Calculated properties

InSb₂Se [Cm, no. 8], recoil-free γ-ray resonance absorption by antimony-121
functional: r2SCAN+rVV10
mean isomer shift δ with respect to InSb: -2.52 mm/s

CaBi [P4/mmm]
functional: r2SCAN+rVV10
enthalpy of formation: -0.86 eV/atom

Ni₅SbSe₂ [I4/mmm, no. 139]
functional: r2SCAN+rVV10
ε2^inter(0.5 eV): 30
ε2^inter(0.75 eV): 32
ε2^inter(1 eV): 29
ε2^inter(1.25 eV): 26
ε2^inter(1.5 eV): 27
ε2^inter(2 eV): 18

Sc₆Ge₂AsTe₃ [C2/m, no. 12]
functional: r2SCAN
As 4s electron count per atom (filled states): 1.6
mean energy of the filled arsenic 4s states measured from the Fermi level: -11.37 eV
As 4p electron count per atom (filled states): 4.1
mean energy of the filled arsenic 4p states measured from the Fermi level: -3.26 eV
Te 5s electron count per atom (filled states): 1.7
mean energy of the filled tellurium 5s states measured from the Fermi level: -12.22 eV

HfZrNb4 [F-43m]
functional: r2SCAN
Zr spin moment magnitude (with SOC): 0.19 Bohr magnetons
net spin magnetic moment including spin–orbit interaction: 0.90 μB per formula unit

NbFeSn [F-43m, no. 216]
functional: r2SCAN
volume scaling exponent of the magnetic moment: 2.93
bulk modulus B: 130 GPa

Sc6SnAs2S3 [C2/m]
functional: r2SCAN
average interband dielectric loss factor ε″ over the 800–2500 nm band: 11

Ag₄AuTe₅ [I4/m, no. 87]
functional: r2SCAN+rVV10
remark: metallic, and in good metals electrons carry most of the heat
ratio of bulk to shear moduli (K/G): 3.01
longitudinal sound velocity vL: 3.28 km s⁻¹
shear wave velocity: 1.57 km s⁻¹
average elastic wave velocity vm: 1.77 km s⁻¹
Debye temperature (ΘD): 182 K
minimum lattice thermal conductivity: 0.43 W/(m·K)

Y₃MgRhPt₂Zn₂ [Amm2, no. 38]
functional: r2SCAN
density of states at the Fermi energy including spin-orbit interaction: 0.53 per eV per atom
cohesion energy calculated with SO coupling: 4.52 eV/atom

MnAu₈ [I4/mmm, no. 139]
functional: r2SCAN
elastic constant C11: 169 GPa
elastic constant C12: 129 GPa
elastic constant C13: 141 GPa
elastic constant C33: 161 GPa
elastic constant C44: 26.1 GPa
elastic constant C66: 11.3 GPa

calcite-type FeBO₃ [R-3c, no. 167]
functional: r2SCAN+U shifted to the HSE06 gap
energy at which direct absorption first reaches 1 per micrometre: 3.73 eV
calculated blueshift of the absorption onset from the bandgap: 0.06 eV
energy at which direct absorption first reaches 10 per micrometre: 3.92 eV
coefficient of direct absorption for 589 nm light: 0.00 per μm
η_max of an ideal 0.5 μm thick solar cell (direct transitions only): 0.5 %

YCrW2O8 [P2/c]
functional: r2SCAN+U
principal EFG component Vzz at the Y site: -9.75 ×10²¹ V/m²
electric field gradient asymmetry η at the yttrium nucleus: 0.67
principal EFG component Vzz at the Cr site: -6.30 ×10²¹ V/m²
electric field gradient asymmetry η at the chromium nucleus: 0.16
absolute value of the nuclear quadrupole coupling constant of chromium: 22.8 MHz
highest-frequency Cr NQR line: 11.5 MHz

K₇Cu₃O₈ [P-1, no. 2]
functional: r2SCAN
enthalpy of formation: -1.22 eV/atom

NaSr3IrO6 [R-3c]
functional: r2SCAN
energy above the hull (EAH): 0.0 meV per atom
cohesive energy: 5.10 eV/atom
ρ_calc: 6.17 g cm⁻³
formation enthalpy with spin-orbit coupling: -2.327 eV/atom

MnNb₃(PO₄)₆ [P1, no. 1]
functional: r2SCAN+U
elastic constant C11: 126 GPa
elastic constant C12: 32.0 GPa
elastic constant C13: 45.9 GPa
elastic constant C22: 125 GPa
elastic constant C23: 46.7 GPa
elastic constant C33: 69.3 GPa

Re₅Co₂P₁₂ [Pnnm, no. 58]
functional: r2SCAN
mean atoms-in-molecules (AIM) charge on Re: 0.52 e
mean atoms-in-molecules (AIM) charge on Co: 0.21 e
mean atoms-in-molecules (AIM) charge on P: -0.25 e